We ran DFT-LDA on tetragonal Cs2PtF4Cl2 in I4/mmm and found that its formation energy is -2.07 eV per atom. We ran SG4 on orthorhombic Nb2Ti2CN2 in Imm2 and found that its formation energy is -1.20 eV per atom. When CdSbO2I in P21/m is calculated with AM05, the formation energy is -1.15 eV per atom. When tetragonal Cs2TeCl4IBr in I4mm is calculated with mBEEF, the formation energy is -1.43 eV per atom.